At the PBEsol level, trigonal SrGe₂Te₃ (P3̄m1, No. 164) (remark: doubtful) shows a relative permittivity ε_r (electronic contribution, averaged over directions) of 20.40 and an orientationally averaged refractive index in the long-wavelength limit of 4.516.
At the PBEsol level, tetragonal BeMgGe₂P₄ (I4̄, No. 82) (remark: doubtful) shows a relative permittivity ε_r (electronic contribution, averaged over directions) of 10.64 and an orientationally averaged refractive index in the long-wavelength limit of 3.261.
According to AK13, tetragonal SnCaRb₂Te₄ (I4̄2m, No. 121) has a relative permittivity ε_r (electronic contribution, averaged over directions) of 5.028 and an orientationally averaged refractive index in the long-wavelength limit of 2.242.
According to PBEsol, rhombohedral AlYCO (R3̄m, No. 166) (remark: doubtful) has a relative permittivity ε_r (electronic contribution, averaged over directions) of 9.085 and an orientationally averaged refractive index in the long-wavelength limit of 3.014.
At the PBEsol level, tetragonal Al₃CuAs₂Se₂ (P4̄m2, No. 115) (remark: doubtful) shows a relative permittivity ε_r (electronic contribution, averaged over directions) of 9.093 and an orientationally averaged refractive index in the long-wavelength limit of 3.015.
According to SOGGA, monoclinic C₆H₈I₂N₂Ni (P2/c, No. 13) (remark: doubtful) has a relative permittivity ε_r (electronic contribution, averaged over directions) of 3.619 and an orientationally averaged refractive index in the long-wavelength limit of 1.902.
At the r2SCAN level, orthorhombic ordered Sc₀.₆In₀.₄N (Immm, No. 71) (+3% biaxial strain in the (100) plane, other dimensions held) (remark: doubtful) shows a relative permittivity ε_r (electronic contribution, averaged over directions) of 9.042 and an orientationally averaged refractive index in the long-wavelength limit of 3.007.
At the AK13 level, trigonal BeNa₂GeAs₂ (P3m1, No. 156) shows a relative permittivity ε_r (electronic contribution, averaged over directions) of 7.104, a strong-absorption onset (α = 10 μm⁻¹) of 2.649 eV, a R at 589 nm of 25.35 %, an index of refraction at 589 nm of 3.028, an extinction coefficient at 589 nm of 0.000 and an index of refraction at 193 nm of 1.746.
According to PBEsol, orthorhombic PtSr₂O₄ (Cmmm, No. 65) (remark: doubtful) has a relative permittivity ε_r (electronic contribution, averaged over directions) of 4.345 and an orientationally averaged refractive index in the long-wavelength limit of 2.085.
According to EV93, NaInAsH (P63mc) has a relative permittivity ε_r (electronic contribution, averaged over directions) of 7.351 and an orientationally averaged refractive index in the long-wavelength limit of 2.711.
At the PBEsol level, triclinic BiPbAsSe₅ (P1̄, No. 2) (remark: doubtful) shows a relative permittivity ε_r (electronic contribution, averaged over directions) of 17.98 and an orientationally averaged refractive index in the long-wavelength limit of 4.241.
At the PBEsol level, HgZn3S4 (P3m1) (+2% biaxial strain in the (0001) plane) (remark: doubtful) shows a relative permittivity ε_r (electronic contribution, averaged over directions) of 7.053 and an orientationally averaged refractive index in the long-wavelength limit of 2.656.
At the PBEsol level, cubic CsAsCl₆ (F4̄3m, No. 216) (remark: doubtful) shows a relative permittivity ε_r (electronic contribution, averaged over directions) of 2.755 and an orientationally averaged refractive index in the long-wavelength limit of 1.660.
According to r2SCAN, InAlB2N4 (P3m1) (remark: doubtful) has a relative permittivity ε_r (electronic contribution, averaged over directions) of 5.692 and an orientationally averaged refractive index in the long-wavelength limit of 2.386.
According to LDA+U, orthorhombic UAg₂O₄ (Cmmm, No. 65) (remark: doubtful) has a relative permittivity ε_r (electronic contribution, averaged over directions) of 5.740 and an orientationally averaged refractive index in the long-wavelength limit of 2.396.
At the PBEsol+D4 level, cubic UMgBa₂O₆ (Fm3̄m, No. 225) (+1% biaxial strain in the (111) plane) shows a relative permittivity ε_r (electronic contribution, averaged over directions) of 4.387, an orientationally averaged refractive index in the long-wavelength limit of 2.094 and a Δn (n_e − n_o) of -0.004.
At the PBEsol level, half-Heusler SnNiHf (F4̄3m, No. 216) (remark: doubtful) shows a relative permittivity ε_r (electronic contribution, averaged over directions) of 20.62 and an orientationally averaged refractive index in the long-wavelength limit of 4.541.
At the PBEsol level, orthorhombic NbTlF₈ (Amm2, No. 38) shows a relative permittivity ε_r (electronic contribution, averaged over directions) of 3.039, an orientationally averaged refractive index in the long-wavelength limit of 1.743 and a lowest optical phonon frequency at Γ (imaginary shown as negative) of 22.22 1/cm.
According to PBEsol, HfSi3C4 (P-43m) (Imm2 order with 50% unlike pairs) has a relative permittivity ε_r (electronic contribution, averaged over directions) of 10.12, a strong-absorption onset (α = 10 μm⁻¹) of 2.653 eV, a R at 589 nm of 33.91 %, an index of refraction at 589 nm of 3.789, an extinction coefficient at 589 nm of 0.013 and an index of refraction at 193 nm of 2.259.
According to PBEsol, cubic TlRhNbLi (F4̄3m, No. 216) (remark: doubtful) has a relative permittivity ε_r (electronic contribution, averaged over directions) of 27.51 and an orientationally averaged refractive index in the long-wavelength limit of 5.245.
At the PBEsol level, Cs2PoI6 (Fm-3m) shows a relative permittivity ε_r (electronic contribution, averaged over directions) of 5.514, an orientationally averaged refractive index in the long-wavelength limit of 2.348 and a Δn (n_e − n_o) of 0.000.
At the PBEsol level, CsRbAgBi (Amm2) (remark: doubtful) shows a relative permittivity ε_r (electronic contribution, averaged over directions) of 7.888 and an orientationally averaged refractive index in the long-wavelength limit of 2.808.
According to PBEsol, cubic ordered Sc₀.₇₅In₀.₂₅N (Pm3̄m, No. 221) (-1% biaxial strain in the (001) plane) (remark: doubtful) has a relative permittivity ε_r (electronic contribution, averaged over directions) of 12.75 and an orientationally averaged refractive index in the long-wavelength limit of 3.571.
At the PBEsol level, orthorhombic PbLi₂O₃ (Cmc2₁, No. 36) (on the lattice of Li2GeO3) (remark: doubtful) shows a relative permittivity ε_r (electronic contribution, averaged over directions) of 5.216 and an orientationally averaged refractive index in the long-wavelength limit of 2.284.